Simulation summary

Q: What does HSE06 give for ordered Zr0.25Ti0.75Pd3 in P4/mmm?
A: The electronic DOS in a window of about ±0.4 eV centered on the Fermi energy is 0.518 states/eV per atom.

Q: What does PET-MAD-S 1.6 (machine-learned potential) give for a (110) slab of PdLiH in P4/mmm (3.9 Å thick)?
A: The surface energy γ is 1.01 J/m^2.

Task: estimate the sX-LDA result for the (001) surface of MgTiO3 in P-1 (10.1 Å film) (remark: doubtful: it includes the strain energy of another functional's geometry).
Answer: surface energy γ 0.77 J/m^2

Q: What does r2SCAN give for a neutral Zn vacancy (next to 8 Hf, 2 Mn and 4 Zn) in Zn5MnHf6 in Immm (24 atoms per supercell)?
A: The electronic DOS in a window of about ±0.4 eV centered on the Fermi energy is 0.592 states/eV per atom.